cobalt disilicide in Fm3̄m, fluorite structure, [111] tension at a constant hydrostatic pressure of 4 GPa, other stress components relaxed, stress and strain relative to the hydrostatic state by DFT (PBEsol) (remark: past the first instability in r2SCAN) → true stress σ at a tensile strain of 25% 35.1 GPa, true stress σ at a tensile strain of 27.5% 36.7 GPa, true stress σ at a tensile strain of 30% 37.1 GPa, true stress σ at a tensile strain of 32.5% 36.6 GPa, true stress σ at a tensile strain of 35% 35.2 GPa
Cu in Fm-3m, in tension along [111], other stresses relaxed by DFT (PBEsol) → true stress σ at a tensile strain of 1% 2.32 GPa, true stress σ at a tensile strain of 2.5% 5.58 GPa, true stress σ at a tensile strain of 5% 10.5 GPa, true stress σ at a tensile strain of 7.5% 14.7 GPa, true stress σ at a tensile strain of 10% 18.1 GPa
nickel monoaluminide in Pm3̄m, tensile loading in the [211] direction, uniaxial stress state by RPBE → true stress σ at a tensile strain of 1% 1.72 GPa, true stress σ at a tensile strain of 2.5% 3.92 GPa, true stress σ at a tensile strain of 5% 6.79 GPa, true stress σ at a tensile strain of 7.5% 8.92 GPa, true stress σ at a tensile strain of 10% 10.5 GPa, true stress σ at a tensile strain of 12.5% 11.6 GPa
tantalum(III) nitride in P6̄m2, WC-type phase, hydrostatically compressed to 4 GPa, then stretched along [0001], other stresses kept at their preload values, stress and strain measured from the preloaded state by r2SCAN meta-GGA (remark: past the first instability in r2SCAN) → true stress σ at a tensile strain of 32.5% 126.4 GPa, true stress σ at a tensile strain of 35% 125.0 GPa, true stress σ at a tensile strain of 37.5% 121.9 GPa